Calculated properties

With r²SCAN, we obtain for ordered Ta₀.₇₅Nb₀.₂₅Ni₂ (space group P3m1, #156) a mean atomic volume of 12.6 A^3/atom.